Benchmark for cubic Mg2Sn

### C44
| source | value | notes |
|---|---|---|
| B3LYP | 35.9 GPa | calculated |
| HSE06 hybrid DFT | 37.7 GPa | calculated |
| r2SCAN+D3 | 41.9 GPa | calculated |
| GGA-PBEsol | 31.38 GPa | calculated |
| RPBE | 30.3 GPa | calculated |
| DFT-LDA | 34.5 GPa | calculated |
| r2SCAN0 | 41.5 GPa | calculated |
| r2SCAN meta-GGA | 40 GPa | calculated |
| vdW-DF2 | 26.5 GPa | calculated |
| PBE0 | 38.1 GPa | calculated |
| revPBE+D3 | 36.7 GPa | calculated |
| GGA-PBE | 29.51 GPa | calculated |
| MS2 | 29.87 GPa | calculated |
| HSEsol | 38.9 GPa | calculated |
| measured | 36.6 GPa | - |

### C12
| source | value | notes |
|---|---|---|
| MS2 | 29.93 GPa | calculated |
| r2SCANh | 26 GPa | calculated |
| r2SCAN meta-GGA | 25.69 GPa | calculated |
| CHGNet 0.3.0 (machine-learned potential) | 35.57 GPa | calculated |
| PET-OMAD-S (machine-learned potential) | 33.57 GPa | calculated |
| revPBE+D3 | 29 GPa | calculated |
| SCAN | 25.8 GPa | calculated |
| DFT-LDA | 30.08 GPa | calculated |
| GGA-PBE | 26.36 GPa | calculated |
| PET-OMat-S (machine-learned potential) | 26.62 GPa | calculated |
| PBE0 | 25.9 GPa | calculated |
| HSE06 hybrid DFT | 25.9 GPa | calculated |
| GGA-PBEsol | 27.62 GPa | calculated |
| HSE06+D3 | 29.6 GPa | calculated |
| measured | 20.8 GPa | - |

### C11
| source | value | notes |
|---|---|---|
| r2SCAN+D4 | 90.3 GPa | calculated |
| PET-OMat-S (machine-learned potential) | 59.71 GPa | calculated |
| DFT-LDA | 82.8 GPa | calculated |
| SCAN | 88.3 GPa | calculated |
| LAK | 79.6 GPa | calculated |
| optB88-vdW | 75 GPa | calculated |
| r2SCAN meta-GGA | 88.5 GPa | calculated |
| HSEsol | 89.2 GPa | calculated |
| AM05 | 76.4 GPa | calculated |
| GGA-PBEsol | 76.8 GPa | calculated |
| PBE0 | 87.3 GPa | calculated |
| PET-OMAD-S (machine-learned potential) | 69.25 GPa | calculated |
| GGA-PBE | 69.45 GPa | calculated |
| HSE06 hybrid DFT | 86.5 GPa | calculated |
| measured | 82.4 GPa | 300 K |
| measured | 82 GPa | - |